DFT results

We ran PET-OMAD-S (machine-learned potential) on monoclinic In1 Sr1 Zn1 (C2/m) and found that its lowest optical phonon frequency at Γ (imaginary shown as negative) is 57.64 cm^-1. We ran MACE-MPA-0 (machine-learned potential) on orthorhombic In3 Mg2 Y1 (Cmmm) and found that its lowest optical phonon frequency at Γ (imaginary shown as negative) is 69.05 cm^-1. When rhombohedral Li1 O2 Sc1 (R3̄m) is calculated with r2SCAN+D3(BJ), the lowest optical phonon frequency at Γ (imaginary shown as negative) is -145.7 cm^-1, the ⟨ε∞⟩ is 3.456, the static refractive index n(0) averaged over directions is 1.859 and the Δn (ne − no) is -0.271. When Mg2IrO4 (P2/m) is calculated with SevenNet-0 (machine-learned potential), the lowest optical phonon frequency at Γ (imaginary shown as negative) is 116.8 cm^-1. When Cd5S2SeTe2 (Cm) is calculated with PET-OMAD-S (machine-learned potential), the lowest optical phonon frequency at Γ (imaginary shown as negative) is 29.93 cm^-1. When Sc3Co2Zn (P4/mmm) is calculated with PET-OMat-S (machine-learned potential), the lowest optical phonon frequency at Γ (imaginary shown as negative) is 95.05 cm^-1. When cubic Cd1 Rh7 (Fm3̄m) is calculated with DFT-PBEsol, the lowest optical phonon frequency at Γ (imaginary shown as negative) is 90.31 cm^-1. When tetragonal Ge1 Si1 V2 Zr2 (I4mm) is calculated with PET-OMat-S (machine-learned potential), the lowest optical phonon frequency at Γ (imaginary shown as negative) is 132.1 cm^-1. When cubic Cd1 In4 La4 Li3 Mg4 (P4̄3m) is calculated with DFT-PBEsol, the lowest optical phonon frequency at Γ (imaginary shown as negative) is 44.90 cm^-1. When rhombohedral Hg2 Mg2 Se5 Zn1 (R3m) is calculated with PET-OMat-S (machine-learned potential), the lowest optical phonon frequency at Γ (imaginary shown as negative) is 21.71 cm^-1. When Ga2Al4N3As3 (P3m1) is calculated with MACE-MPA-0 (machine-learned potential), the lowest optical phonon frequency at Γ (imaginary shown as negative) is 43.18 cm^-1. We ran DFT-HSE06 on LaCoGa6 (P4/mmm) and found that its lowest optical phonon frequency at Γ (imaginary shown as negative) is 71.29 cm^-1. When rhombohedral Mg1 Te7 Zn6 (R3m) is calculated with PET-OMat-S (machine-learned potential), the lowest optical phonon frequency at Γ (imaginary shown as negative) is 19.34 cm^-1. We ran DFT-r2SCAN on cubic Co1 Mg1 Ru1 Zr1 (F4̄3m) and found that its lowest optical phonon frequency at Γ (imaginary shown as negative) is 169.7 cm^-1. We ran DFT-r2SCAN on 36H-SiC (P3m1) and found that its lowest optical phonon frequency at Γ (imaginary shown as negative) is 27.01 cm^-1. When trigonal ordered Hf₀.₂₅Zr₀.₇₅Zn₂ (P3m1) is calculated with MACE-MPA-0 (machine-learned potential), the lowest optical phonon frequency at Γ (imaginary shown as negative) is 74.25 cm^-1. We ran DFT-PBEsol on tetragonal Al5 Ru1 U1 (P4/mmm) (remark: not the ground state) and found that its lowest optical phonon frequency at Γ (imaginary shown as negative) is 144.3 cm^-1. We ran DFT-HSE06 on Mo2Ag2NiAl3 (P4mm) and found that its lowest optical phonon frequency at Γ (imaginary shown as negative) is 95.88 cm^-1. We ran PET-OMat-S+D3(BJ) (machine-learned potential) on C10H8Br2Fe (P21) (at 3 GPa) and found that its lowest optical phonon frequency at Γ (imaginary shown as negative) is 48.06 cm^-1. We ran PET-MAD-S 1.6 (machine-learned potential) on orthorhombic Ga1 Pb1 Pt10 (Pmmm) and found that its lowest optical phonon frequency at Γ (imaginary shown as negative) is 36.74 cm^-1. When trigonal Al2 Fe3 Sn1 (P3̄m1) is calculated with DFT-PBEsol, the lowest optical phonon frequency at Γ (imaginary shown as negative) is 158.3 cm^-1. When hexagonal Ba1 Fe2 Si1 (P6₃/mmc) is calculated with DFT-PBEsol, the lowest optical phonon frequency at Γ (imaginary shown as negative) is 31.70 cm^-1. We ran DFT-HSE06 on orthorhombic Hf1 Si4 Ti2 W1 (Pmm2) and found that its lowest optical phonon frequency at Γ (imaginary shown as negative) is 61.60 cm^-1. We ran DFT (LDA) on an ultrathin sheet of As5 P1 and found that its lowest optical phonon frequency at Γ (imaginary shown as negative) is -66.76 cm^-1. When cubic Li1 Pb1 Rh1 Ti1 (F4̄3m) is calculated with optB88-vdW, the lowest optical phonon frequency at Γ (imaginary shown as negative) is 153.5 cm^-1. When cubic B1 Pb1 Tm3 (Pm3̄m) is calculated with PET-OMat-S (machine-learned potential), the lowest optical phonon frequency at Γ (imaginary shown as negative) is 70.27 cm^-1. When orthorhombic Ag3 Cu1 La1 Si2 (Amm2) is calculated with PET-OMat-S (machine-learned potential), the lowest optical phonon frequency at Γ (imaginary shown as negative) is 80.76 cm^-1. When trigonal Ca2 Mn1 S3 (P3̄m1) is calculated with DFT-r2SCAN (remark: not the ground state), the lowest optical phonon frequency at Γ (imaginary shown as negative) is 94.44 cm^-1. We ran rVV10 on tetragonal Ag1 Au1 Ga2 La1 (P4/nmm) and found that its lowest optical phonon frequency at Γ (imaginary shown as negative) is 26.94 cm^-1. We ran PET-OMat-S (machine-learned potential) on orthorhombic Co1 Ga3 Ti4 (Pmm2) and found that its lowest optical phonon frequency at Γ (imaginary shown as negative) is 59.20 cm^-1. When rhombohedral Cl3 In1 K1 (R3) is calculated with PET-MAD-S 1.6+D3(BJ) (machine-learned potential), the lowest optical phonon frequency at Γ (imaginary shown as negative) is 49.26 cm^-1. We ran PET-OMat-S+D3(BJ) (machine-learned potential) on triclinic C₈H₅ClAs₄ (P1̄) (remark: doubtful: it relaxed to a cell whose proportions differ from the given one's by over 8%) and found that its lowest optical phonon frequency at Γ (imaginary shown as negative) is 31.59 cm^-1.